crystal  space group  case  method  remark  result
OH adsorbed on the (110) facet of Al3Ta with Al as the terminating layer  -  -  rev-vdW-DF2  this method missed its lab check  formation energy relative to H2O(g) and H2(g) -1.46 eV
loss of one H atom from adsorbed CH2N to the surface, forming HCN* and H*, on Si-terminated Mo3Si(110)  -  -  rev-vdW-DF2  -  dTS(C-H), breaking bond 1.68 Å; ν_imag of the transition state (magnitude, slab frozen) 821 cm^-1; total net Bader charge of the adsorbed species in the TS geometry -1.82 e; ZPVE correction to the forward barrier height -0.17 eV
amorphous InGaZnO4 (a-InGaZnO4)  -  O atom (bonded to 2 In and 1 Ga; to 2 In and 2 Ga without the defect; 3.30 Å from the defect) at an O vacancy holding one H (charge -1; as H on metal; the missing O was bonded to 1 Ga and 3 Zn; nearest metals Zn at 1.8 Å, Zn at 1.9 Å, Zn at 2.0 Å, Ga at 3.0 Å and In at 3.3 Å)  LAK on r2SCAN geometries  such values missed their lab check; a learned potential made the glass; it may ionize in a larger cell; metals trap two of the electrons, and in HSE06 such forms are almost never as stable as charge +1  ¹⁷O quadrupole coupling C_Q (eQV_zz/h) 4.12 MHz
monoclinic zirconia  -  W interstitial  r2SCAN with HSE06 band edges  a lower state may be missing; an unsure finite-size correction; such peaks were too low in GaN  emission peak energy for radiative electron capture in charge state +4 1.70 eV
third intermediate in the aqueous cleavage of the Si-Ge bond of SiHF2-GeH3 (a cluster model of SiGe) by HF2⁻  -  3 further explicit waters, etchant at 1 mol/L, associative path; at this point: with the bond broken and a new group on the center  B3LYP-D4/C-PCM  -  interatomic distance r(Si-Ge) for the bond to the departing group 4.494 Å
asymmetric 44.4° grain boundary (1 -11 5)/(-1 -1 1) (Σ21) in L12 Al3Sc  -  -  GGA-PBEsol  not checked against measurements  GBE 1.05 J m⁻²
gaseous HfF4(OH2)  -  name: aquatetrafluorohafnium  PBE0-D3(BJ)//ωB97X-D3(BJ)  not checked against measurements; DFT may falsely share the charge between the ion's pieces  adiabatic ionisation potential (AIP) for forming the cation as weakly bound fragments 11.74 eV
zinc-blende GeSi  -  Cr incorporated on the Si sublattice  r2SCAN with HSE06 band edges  less sure for a partly filled d or f shell; this method missed its lab check  (1-/0) charge transition level above the VBM 0.77 eV; (1-/0) charge transition level below the CBM 0.33 eV
hexagonal hafnium (Hf)  No. 194  N interstitial, most stable site, N next to 6 Hf  r²SCAN  rough, from a coarse k-mesh  trace of the relaxation volume tensor 4.0 Å³
amorphous HfO2 with 6.7 OH per nm²  -  reaction O-H* + HfCp(NMe2)3 → O-Hf(C5H5)(NMe2)2* + HNMe2 (HfCp(NMe2)3 = (cyclopentadienyl)tris(dimethylamido)hafnium) at a full inhibitor layer of hexafluoroacetylacetone (enol) (bound by Hhfac + OH* → C5HO2F6* + H2O; 2.5 per nm²), less one molecule per cell,, 1.19 nm² cell, gas at 10 Pa  transition-state theory on HSE06-D3(BJ)//r2SCAN+rVV10  not checked against measurements; from a constrained structure, not a true saddle; one patch of a glass that a learned potential made; the reference layer relaxed to a lower form; with estimated vibrations  log10(r_net / s⁻¹) per site at 150 °C, competing reactions neglected -9.1; log10(r_net / s⁻¹) per site at 250 °C, competing reactions neglected -8.7; log10(r_net / s⁻¹) per site at 350 °C, competing reactions neglected -8.5
fluorinated rutile-type SnO2(110) bearing 4.7 terminal and 4.7 bridging F per nm², following O-to-F exchange of 2.3 O/nm² (2 F per O)  -  reaction O(surface) + F2(g) → 2 F(surface) + 1/2 O2(g), 1.29 nm² cell  RPBE//r2SCAN+rVV10  not checked against measurements; a rebuilt layer, which a real surface needn't reach; sensitive to the slab's thickness  mean differential reaction energy over the range from zero to this coverage -3.28 eV
amorphous In-Zn oxide (In:Zn = 1:2)  -  O atom (bonded to 3 In and 1 Zn at 2.02 to 2.20 Å), defect-free, quenched sample 2  HSE06 on r2SCAN geometries  such values missed their lab check; a learned potential made the glass  ¹⁷O quadrupole coupling C_Q (eQV_zz/h) -2.31 MHz
the gas-phase dissociation GeCl2Br2 → GeCl2Br + Br  -  -  B2GP-PLYP-D3(BJ)//ωB97X-D3(BJ)  not checked against measurements  bond dissociation energy D_0 3.15 eV
gaseous RuF(NH2)  -  name: amidofluororuthenium  B2GP-PLYP-D3(BJ)//ωB97X-D3(BJ)  -  spin-state splitting E_triplet − E_quintet (no ZPE) 0.49 eV
unsupported 5-cation-layer (111) slab cleaved from ferroelectric o-Hf0.5Zr0.5O2 (Pca21)  -  polar axis c, Hf and Zr in alternate planes, with 1 H2O taken up on each face and 1 × (H⁺ taken off on the positive face and H⁺ added on the negative face) per 45 Å² cell  PBEsol on r2SCAN+rVV10 geometries  not checked against measurements  surface energy σ (mean of both faces, relative to the crystal and free H2O at 0 K) 0.73 J m⁻²; energy above the monoclinic bulk (space group P21/c), with H2O referenced to the free molecule at 0 K 261.6 meV per cation; parent-crystal ΔE vs. bulk monoclinic (P21/c) 55.2 meV per cation; ΔE per cell for H2O uptake by the bare film (ΔE < 0 is favorable) -3.522 eV
the gas-phase dissociative electron attachment e⁻ + MgH(iPr) → MgH⁻ + iPr  -  -  r2SCAN-D4//ωB97X-D3(BJ)  not checked against measurements  thermodynamic threshold energy at 0 K 1.11 eV
O vacancy with added 2 H near the interface of amorphous Al2O3 on β-Ga2O3(-201)  -  1.1 Å into the amorphous Al2O3 from interface 1  HISS  one site in one model; the passivant doesn't stay bonded at the defect; a nearby site is lower; a lower state of another sort isn't counted; includes a wider rearrangement of the stack; its depth differs with its charge; the same calculation in HSE06 missed its lab check  defect transition energy (+4/+2) measured upward from the top of the β-Ga2O3 valence band 2.51 eV
surface reaction CH2CHC(O)CHCHC(ads) + O(ads) → CH2CHC(O)CHCC(ads) + OH(ads) on Rh(211)  -  -  RPBE//rev-vdW-DF2  -  reaction barrier referenced to the separately adsorbed reactants 1.44 eV
the first intermediate in the aqueous cleavage of the Si-O bond of SiF3-OSiH3 (a cluster model of SiO2) by water (helped by HF)  -  3 further explicit waters, etchant at 1 mol/L, associative path; at this point: adduct  ωB97M-V/SMD//B3LYP-D4  -  Wiberg bond index of the Si–O bond to the leaving group 0.67; IAO charge on the central Si atom 2.03 e; q_IAO(leaving O) -1.01 e
bixbyite indium oxide  No. 206  F interstitial, charge -1, no free-carrier scattering, 1e20 defects/cm³  r2SCAN + T-matrix and Boltzmann transport  this method missed its lab check on dopants that give free carriers; the defect's scattering is probably a little low  lattice thermal conductivity (T = 300 K, boundary mean free path Λb = 20 nm) 3.63 W m-1 K-1; lattice thermal conductivity (T = 300 K, boundary mean free path Λb = 100 nm) 6.02 W m-1 K-1; lattice thermal conductivity (T = 300 K, boundary mean free path Λb = 1000 nm) 10.1 W m-1 K-1
hydroxylated α-Al2O3(0001) slab with 15.3 bridging OH per nm² of surface  -  ordered monolayer of the aminosilane C22H49NSi (O-H* + R-SiMe2(NMe2) → O-SiMe2R* + HNMe2, R = octadecyl), 2.04 molecules per nm², 2 per cell  rev-vdW-DF2  this kind of calculation missed its lab check; such tilts were far too large  average chain tilt angle with respect to the surface normal 66 degrees
non-crystalline In–Ga–Zn oxide with [In]:[Ga]:[Zn] = 2:1:1  -  O atom (bonded to 2 In and 2 Ga; 2.60 Å from the defect) at an O vacancy (charge 0; the missing O was bonded to 2 Ga and 1 Zn; nearest metals Zn at 1.5 Å, Ga at 1.6 Å, Ga at 2.3 Å, Ga at 2.5 Å and Ga at 3.4 Å)  r²SCAN  such values missed their lab check; a learned potential made the glass  ¹⁷O quadrupole coupling C_Q (eQV_zz/h) -2.11 MHz; η (EFG) 0.81
cubic titanium carbide (TiC)  No. 225  randomly located titanium vacancy defects (V_Ti), 2.9 per 100 lattice sites, or 6% of the Ti sites  GGA-PBEsol  -  DOS at EF 0.27 states/(eV atom)
polar o-Hf0.5Zr0.5O2 with 3.12% of the cations replaced by Ca and 1.56% of the O sites left vacant as compensation  -  (111) film at +1% biaxial strain, one quasi-random Zr16Hf15CaO63 cell, uniform polarization reversal with the polar and spacer layers swapping roles  r²SCAN  not checked against measurements  polarization reversal barrier 48.7 meV per formula unit; energy difference between the reversed and initial states at fixed dopant positions 12.7 meV per formula unit; Psp (half the switching charge along c) 45.7 μC/cm²
[CuF3(H2O)3]⁻(aq)  -  octahedral, doublet  B3LYP-D4/C-PCM with 12 explicit outer waters  -  average bond distance r(Cu–F) 1.953 Å; Cu–water bond distance (avg.) 2.355 Å; total number of HBs donated to the outer solvating waters 5; number of HOH···solute hydrogen bonds from the outer waters 7
B31 nickel monosilicide  -  -  r2SCAN+rVV10//rev-vdW-DF2  not checked against measurements  harmonic ΔG of formation at 200 °C -0.487 eV atom⁻¹; harmonic ΔG of formation at 300 °C -0.488 eV atom⁻¹; harmonic ΔG of formation at 400 °C -0.488 eV atom⁻¹
interstitial Sb in amorphous SiO2  -  charge 0, mean over cells  PBEsol on r2SCAN geometries  not checked against measurements; a learned potential made the glass  energy barrier to migrate 10 Å from the most stable site 1.46 eV
the aqueous cleavage of the Ge-Si bond of GeH(SiH3)2-SiH3 (a cluster model of SiGe) by OH⁻  -  3 further explicit waters, etchant at 1 mol/L, direct path with no adduct  ωB97M-V/SMD//B3LYP-D4  this method missed its lab check; ωB97M-V's barriers for Ge and SiGe are far above those from measured etch rates  gas-phase electronic contribution to the activation free energy at 25 °C 14.4 kJ/mol; continuum solvation contribution to the Gibbs energy of activation at 25 °C 63.2 kJ/mol; ΔZPE‡ at 25 °C -3.7 kJ/mol; thermal enthalpy contribution to the Gibbs free energy of activation at 25 °C -0.8 kJ/mol; -TΔS term in the Gibbs free energy barrier at 25 °C 54.3 kJ/mol
Ir(cyclo[CCHCHCHCH])(C2H4)2 adsorbed on Si-terminated IrSi(011) (axes b < a < c)  -  -  r2SCAN+rVV10//rev-vdW-DF2  the same calculation in rev-vdW-DF2 missed its lab check  reaction energy of formation from solid iridium, gaseous CH4 and gaseous H2 9.29 eV
180° polarization domain wall on (31-40) in wurtzite-structure AlP  -  an IDB* with a kink every 3½ cells, whose step moves those kinks  r2SCAN+rVV10  -  average length of the bonds formed by Al within a ferroelectric domain 2.368 Å; Al mean bond length (domain wall) 2.362 Å; average Al bond length in the activated state for wall propagation 2.358 Å
Si-terminated NbSi2(10-12) surface with one Si atom at 4.1 Å depth replaced by Ta  -  -  rev-vdW-DF2  this method missed its lab check on pure metals  substitution energy of Ta for Si relative to bulk Ta and bulk Si 1.81 eV
non-crystalline In–Ga–Zn oxide with [In]:[Ga]:[Zn] = 1:3:2  -  In atom (bonded to 6 O; 3.61 Å from the defect) at an O vacancy holding two H (charge +2; as one H on metal and a hydroxyl; the missing O was bonded to 2 In, 1 Ga and 1 Zn; nearest metals Ga at 1.7 Å, In at 2.2 Å, Zn at 2.6 Å, In at 2.7 Å and Ga at 3.7 Å)  r²SCAN  such values missed their lab check, which had only other elements; a learned potential made the glass  ¹¹⁵In C_Q 231 MHz; η (EFG) 0.82